When ZrMoCN (P3m1) is calculated with DFT (PBE) (remark: doubtful: it includes the strain energy of another functional's geometry), the E_form is -0.7 eV/atom.
In the lab, BP (cubic, F-43m) shows a formation enthalpy of -27.6 kcal/mol, or -0.598 eV/atom (298 K). We ran r2SCAN meta-GGA on wurtzite boron monophosphide (P6_3mc) and found that its E_form is -0.5 eV/atom.
When tetragonal AlBi2O6Ti (P4/mmm) is calculated with r2SCAN meta-GGA, the E_form is -2.1 eV/atom.
When tetragonal CaO6SrZr2 (P4/mmm) is calculated with SevenNet-0 (machine-learned potential), the E_form is -3.2 eV/atom.
We ran DFT (PBE) on Ho8Nd4Co5Bi (Immm) and found that its E_form is -0.2 eV/atom.
We ran DFT (PBEsol) on rhombohedral gallium bismide (GaBi) (R-3m) and found that its E_form is 0.1 eV/atom.
We ran DFT (PBE) on orthorhombic Nb3Pb2Ta3 (Pmm2) (remark: doubtful: it includes the strain energy of another functional's geometry) and found that its E_form is 0.2 eV/atom.
When trigonal BaBi4In4Sr (P-3m1) is calculated with DFT (PBEsol) (remark: doubtful: it includes the strain energy of another functional's geometry), the E_form is -0.4 eV/atom.
When cubic NaO6Te2 (Fd-3m) is calculated with DFT (PBE), the E_form is -1.0 eV/atom.
We ran rSCAN on monoclinic CdSe4Zn3 (Pm) (remark: doubtful: it includes the strain energy of another functional's geometry) and found that its E_form is -0.8 eV/atom.
When orthorhombic Cr2P4TaW (Amm2) is calculated with PET-OMat-S (machine-learned potential), the E_form is -0.5 eV/atom.
We ran DFT-LDA on KTlI2 (P-3m1) and found that its E_form is -1.3 eV/atom.